| Formula | Symmetry | Case | Theory | Average DOS within approximately ±0.4 eV of the Fermi level [states/eV per atom] |
|---|---|---|---|---|
| CaPb2 | P63/mmc | on the lattice of CaIn2 | LDA | 0.465 |